{"formula": "reaction Al(CH3CH(CH2)CH3)(EtCp)* → Al(CH3CH(CH2)CH3)* + (EtCp)* on Al-terminated RuAl(100)", "xc": "rev-vdW-DF2", "d(Al–C) at the transition state for the bond being cleaved [Å]": 2.80, "transition-state imaginary-mode wavenumber with immobile slab atoms, sign dropped [cm-1]": 54, "net charge on the adsorbate at the saddle point (Bader partitioning) [e]": -2.31, "zero-point energy contribution to the forward activation barrier [eV]": -0.04}